When the cleavage of adsorbed CH3OH into adsorbed CH2OH and one H adatom on the Si-terminated (021) face of TiSi2 in the C49 structure (lattice constants ordered a < c < b) is calculated with rev-vdW-DF2, the r(C···H) of the scissile bond in the transition structure is 1.63 Å, the TS imaginary mode frequency with a frozen slab (absolute value) is 860 cm⁻¹, the net Bader charge of the adsorbate at the transition state is -0.76 e and the ZPE difference between transition state and initial state is -0.18 eV. When gaseous WF2(NH2) (name: amidodifluorotungsten) is calculated with r²SCAN-D4//ωB97X-D3(BJ) (remark: not checked against measurements; a ground state's spin is unsure), the first vertical ionization energy is 7.69 eV, the adiabatic IP is 7.62 eV, the VEA is 0.44 eV and the EA (adiabatic) is 0.68 eV. We ran HSE06 (relaxed in HSE06) on N_O in low-density a-InGaZnO4 (4.75 g/cm³) (O site with Ga–O = 1.82 Å and In–O = 2.15, 2.16 Å before defect formation) (remark: a learned potential made the glass; not checked against measurements, and a related check on crystals missed; one site in one model) and found that its effective correlation energy U_eff is 1.04 eV. When the reaction Al(CH3CH(CH3)O)Cl2* → Al(CH3CH(CH3)O)Cl* + Cl* on Al-terminated γ-TiAl(110) is calculated with harmonic transition-state theory on optB88-vdW//rev-vdW-DF2 (remark: the same calculation in rev-vdW-DF2 missed its lab check on barriers), the 200 °C forward rate constant, log10(k/s⁻¹) is 9.8, the 300 °C forward rate constant, log10(k/s⁻¹) is 10.3, the 400 °C forward rate constant, log10(k/s⁻¹) is 10.7, the log10 of the reverse rate coefficient in s⁻¹ per surface site at 300 °C, for unit coverages of the reacting species is 12.5 and the log10 of the reaction probability per incident gas molecule at 300 °C is 0.0. We ran r2SCAN meta-GGA on the point defect N_O in beta-gallium sesquioxide (O site (3 × Ga, 1.84–1.94 Å), q = +1) (remark: such values missed their lab check) and found that its initial-state O 1s core-level binding energy shift relative to the pristine crystal for an atom 1.6 Å from the defect center is 3.11 eV, its average change in oxygen 1s binding energy from its perfect-crystal value for 2 atoms 2.7 Å from the defect center (initial-state approximation) is 0.30 eV, its average change in oxygen 1s binding energy from its perfect-crystal value for 2 atoms 2.8 Å from the defect center (initial-state approximation) is 0.33 eV, its mean O 1s BE shift vs. defect-free bulk in the initial-state approximation (2 atoms 3.1 Å from the defect centre, lower-valued of 2 groups at this distance) is 0.24 eV, its mean O 1s BE shift vs. defect-free bulk in the initial-state approximation (2 atoms 3.1 Å from the defect centre, higher-valued of 2 groups at this distance) is 0.35 eV and its average change in oxygen 1s binding energy from its perfect-crystal value for 2 atoms 4.5 Å from the defect center (initial-state approximation) is 0.54 eV. We ran PBEsol on r²SCAN geometries on Zn on Ti's site in amorphous Ti42C17N41 (mean over sites) (remark: not checked against measurements; a learned potential made the glass) and found that its substitutional formation energy referenced to bulk Zn and bulk Ti is 3.86 eV. When the SiH3CH2CHCH2 adsorbate on the Ni/Si-terminated NiSi(111) facet is calculated with detailed balance with unit sticking on rev-vdW-DF2 (remark: this method missed its lab check on binding energies; some starts fell apart, so it may be short-lived), the log₁₀ of the desorption rate coefficient in s⁻¹ at 200 °C is 0.7, the log₁₀ of the desorption rate coefficient in s⁻¹ at 300 °C is 3.8 and the log₁₀ of the desorption rate coefficient in s⁻¹ at 400 °C is 6.0. We ran rev-vdW-DF2 on dissociation of adsorbed CH3CHCH into adsorbed CH2CHCH and an adsorbed H atom on Ni-terminated δ-Ni2Si(100) (axes b < a < c) and found that its r(C···H) of the scissile bond in the transition structure is 1.52 Å, its TS imaginary mode frequency with a frozen slab (absolute value) is 889 cm⁻¹, its net Bader charge of the adsorbate at the transition state is -0.78 e and its ZPE difference between transition state and initial state is -0.13 eV. When the point defect Cr_i in diamond cubic elemental silicon [Fd-3m, no. 227] (charge +1, spin 5/2, about Td symmetry, nucleus: Si with 4 Si at 2.36 Å, 6.09 Å from the atom with the most spin, mean of 24 alike) is calculated with DD-PBE0 on HSE06 geometries (remark: the isotropic part lacks core polarization), the ²⁹Si Fermi contact term is -0.69 MHz and the ²⁹Si anisotropic HFCC A_aniso (A∥ = A_iso + 2A_aniso) is -0.14 MHz. When a near-interface Si dangling bond with one O and two Si back-bonds at SiO2-covered Si0.75Ge0.25(001) strained to Si (0.7 Å into the Si0.75Ge0.25 from interface 2, total charge 0, reaction: Si-H → bare Si + H in a nearby bond) is calculated with HSE06 hybrid DFT (remark: one path at one site in one model; this method missed its lab check), the forward activation energy is 2.94 eV, the reverse energy barrier is 0.76 eV and the EFS − EIS is 2.18 eV. We ran DD-r²SCAN on the point defect N_i in monoclinic hafnium(IV) oxide (spin-polarized, total moment 0 μB at charge state +1 and 1 μB at charge state 0, not the lowest-energy structure but a metastable one at charge state +1) (remark: a lower electronic state was found; from an extrapolated curve; such values missed their lab check) and found that its energy released on relaxing charge state 0 from the equilibrium geometry of charge state +1 to its own is 5.18 eV. When GeH4 on Ru(0001) precovered with 0.25 ML O in hcp sites, (2×2) cell (coverage 0.99 per nm², reacted: split into GeH3 (on Ru) and H (on Ru), 1 Ge-H bond opened) is calculated with RPBE, the closest bonding distance of adsorbate Ge to surface Ru is 2.54 Å. We ran r²SCAN+rVV10 on rev-vdW-DF2 geometries on one Sc atom on a free-standing 1H-TaS2 monolayer with a top-bottom S vacancy pair at the closest possible separation (remark: this method missed its lab check; noisy, as this method makes the sheet falsely magnetic) and found that its E_sheet + E_free atom − E_sheet+atom at the most stable site is 6.06 eV, its transition-state energy for penetration relative to the free atom is -3.20 eV, its most favorable site energy, adatom on the perfect sheet as reference is 0.20 eV and its saddle-point energy for permeation through the sheet, relative to an adatom on the pristine sheet is 3.07 eV. When Cl substituting for Cu at the unstable stacking fault for 1/6[11-2] slip on (111) in copper [Fm-3m, no. 225] is calculated with r2SCAN meta-GGA, the Bader charge on Cl at the site closest to the fault plane is -0.60 e, the distance between chlorine and its closest atom, for Cl on the site nearest the fault plane is 2.475 Å, the QTAIM charge of Cl at a site remote from the fault is -0.60 e, the Cl nearest-neighbour distance far from the fault plane is 2.599 Å and the V_rel (far from the fault) is 8.6 Å3. When the decomposition of surface-bound WO2Br to surface-bound WO2 and bromine adatom on W(110) is calculated with optB88-vdW//rev-vdW-DF2 (remark: this method puts whole depositions too far uphill), the energy change of the surface reaction, each species adsorbed on its own is -0.65 eV. We ran harmonic transition-state theory on rev-vdW-DF2 on *CH3CN → *CH2CN + *H on the N/Ti-terminated TiN(100) facet (remark: this method missed its lab check on barriers) and found that its 200 °C forward rate constant, log10(k/s⁻¹) is 1.9, its 300 °C forward rate constant, log10(k/s⁻¹) is 3.6, its 400 °C forward rate constant, log10(k/s⁻¹) is 4.9, its log10 of the reverse rate coefficient in s⁻¹ per surface site at 300 °C, for unit coverages of the reacting species is 4.6 and its log10 of the reaction probability per incident gas molecule at 300 °C is -6.1. When the (10-12) twin boundary in WC-type WC is calculated with r2SCAN meta-GGA (remark: not checked against measurements), the work of separation is 6.79 J m-2. We ran HSE06-D3(BJ)//r²SCAN+rVV10 on the reaction Hf(NMe2)4 → HfC8H24N4(H2)* (in which the surface's O-H bond parts, with what it took from the surface in brackets; Hf(NMe2)4 = tetrakis(dimethylamido)hafnium) at a full inhibitor layer of bis(dimethylamino)dimethylsilane (bound by SiMe2(NMe2)2 + H* → SiC4H12N* + C2H7N; 3.1 per nm²), less one molecule per cell, on amorphous Ta2O5 film surface with an areal OH density of 4.7/nm² (A = 1.27 nm² per cell) (remark: not checked against measurements; one patch of a glass that a learned potential made; the slab has a lower form) and found that its reaction energy before product desorption, relative to the separated reactants is -1.83 eV. We ran r²SCAN-D4//ωB97X-D3(BJ) on the gas-phase dissociative electron attachment e⁻ + BCl3(NHMe2) → BCl3⁻ + HNMe2 (remark: not checked against measurements) and found that its thermochemical reaction threshold ΔE(0 K) is 0.64 eV. We ran CCSD(T)//ωB97X-D3(BJ) on the gas-phase ion-pair formation e⁻ + AuMe(CO) → AuMe⁻ + CO⁺ + e⁻ (remark: not checked against measurements) and found that its thermochemical reaction threshold ΔE(0 K) is 14.76 eV. When the point defect Zn_i in corundum (aluminum(III) oxide) (defect charge of +2) is calculated with r2SCAN meta-GGA, the zinc–oxygen distance for the 6 closest oxygen neighbors is 1.99 Å, the Zn–O stretching force constant for the 6 nearest O neighbors is 6.7 eV/Å², the zinc–aluminum distance for the 2 closest aluminum neighbors is 2.26 Å and the Zn–Al stretching force constant for the 2 nearest Al neighbors is 10.3 eV/Å². We ran LAK on r²SCAN geometries on an H atom (of a hydroxyl; nearest O at 0.966 and 2.08 Å; its O has Ga at 1.84 Å (which has 4 O), In at 2.21 Å (6 O)) at interstitial H (charge -1; as a hydroxyl; nearest metals Ga at 2.3 Å, In at 2.7 Å, In at 2.7 Å, Zn at 3.1 Å and In at 3.2 Å) in a-In–Ga–Zn–O with cation ratio In:Ga:Zn = 3:1:2 (remark: such values missed their lab check, which had only other elements; a learned potential made the glass; metals trap two of the electrons, and in HSE06 such forms are almost never as stable as charge +1; includes a lasting rearrangement of the glass) and found that its C_Q (e²qQ/h) of ²H is 0.295 MHz and its electric field gradient asymmetry parameter is 0.04. We ran r²SCAN-D4//ωB97X-D3(BJ) on the gas-phase reaction NH3 + SiCl(OSiH3)3 → HCl + Si(NH2)(OSiH3)3 (second reactant: a molecular model of a chloride; surface modeled: silica) (remark: not checked against measurements) and found that its ΔH of reaction at 298 K is 31.8 kJ/mol. We ran ωB97M-V//ωB97X-D3(BJ) on the gas-phase dissociation SiMe2(nBu)⁺ → SiMe(nBu)⁺ + CH3 (remark: not checked against measurements) and found that its reaction energy for dissociation at 0 K is 4.17 eV. When randomly distributed Mo vacancies in Mo3Al [Pm-3n, no. 223] (c = 12.0/100 per lattice site, or 16% relative to Mo sites only, static ions, directional average) is calculated with PBEsol + Kubo-Greenwood (remark: not checked against measurements), the ρ_res is 155 μΩ cm and the concentration-normalised residual resistivity of the defects is 13 μΩ cm per % of sites. We ran DFT (PBEsol) on the band of the symmetric N-C stretch of CH3 bonded to N (mixed with the rock of CH3 bonded to N; 2 modes per cell) at the reacting site after the step N-H* + HfCp(NMe2)3 → N-Hf(C5H5)(NMe2)2* + HNMe2 on β-Si3N4(0001) with 6.0 NH2 and 6.0 NH per nm² (1.5 nm² cell) (remark: the product may have lower forms) and found that its average length of the stretching bonds is 1.448 Å. We ran ωB97M-V/SMD//B3LYP-D4 on the first transition state in the aqueous cleavage of the B-F bond of [B(OH)2F-F]⁻ by water (3 further explicit waters, in pure water, dissociative path; at this point: B-F breaks) and found that its Wiberg index of the scissile B–F bond to the leaving group is 0.18, its intrinsic atomic orbital partial charge on the central boron atom is 1.00 e and its IAO charge on the leaving F is -0.66 e. We ran HSE06 on r²SCAN geometries on Ge (Fd-3m) with In on 1.85% of the Ge sites (8.1×10²⁰ cm⁻³) (periodic array of neutral dopants, at the undoped r2SCAN lattice, no spin-orbit coupling, conduction band edge taken at L) (remark: this method missed its lab check; the band edge that is followed isn't the host's outermost in this method) and found that its calculated doping-induced band gap change between the host-like band edges is -0.137 eV. When SiH3 on Co/Si-terminated CoSi(100) with 20.5 preadsorbed Co atoms/nm² (in-plane cell area 1.17 nm²) is calculated with rev-vdW-DF2 (remark: an adsorbed state may be short-lived), the q_ads (Bader) is -0.07 e, the work-function difference between the surface with and without the adsorbate is -0.06 eV and the highest harmonic wavenumber of the adsorbate is 2121 cm⁻¹. We ran B3LYP-D4/C-PCM on the initial intermediate in the rupture of the Si-N bond of SiF3-NHSiH3, a molecular model of silicon nitride, by the HF2⁻ anion in water (no further explicit waters, etchant at 1 mol/L, associative path; at this point: adduct) and found that its Si–N distance to the leaving group is 1.710 Å. We ran B3LYP-D4/C-PCM on the first intermediate in the aqueous cleavage of the Sn-O bond of Sn(OH)3-OSn(OH)2CH3 (a cluster model of a tin-oxo resist) by HF with H3O⁺ (3 further explicit waters, etchant at 1 mol/L, its parts already together, a path on which the metal first binds the new group; at this point: with the bond whole and a new group other than water on the metal) and found that its Sn–O distance to the leaving group is 2.015 Å, its new Sn–F bond length is 2.039 Å and its ∠(new bond, bond to LG) is 88 °. We ran r2SCAN meta-GGA on an O atom (neighbours Ga at 1.89 Å (which has 4 O), Zn at 1.96 Å (4 O), Zn at 2.00 Å (4 O), Zn at 2.14 Å (4 O); 2.67 Å from the defect) at an O vacancy (charge +1; the missing O was bonded to 4 Zn; nearest metals Zn at 1.9 Å, Zn at 2.0 Å, Zn at 2.3 Å, Zn at 2.5 Å and Zn at 2.6 Å) in a-In–Ga–Zn–O with cation ratio In:Ga:Zn = 1:3:6 (remark: not checked against measurements; a learned potential made the glass; it may ionize in a larger cell; this form is never the stable one in HSE06) and found that its isotropic hyperfine interaction constant of the ¹⁷O nucleus is -59.3 MHz, its ¹⁷O hyperfine coupling Axx (smallest-magnitude principal value) is -53.8 MHz, its principal value of A(¹⁷O) with the second-largest magnitude is -53.9 MHz and its ¹⁷O hyperfine coupling Azz (largest-magnitude principal value) is -70.0 MHz.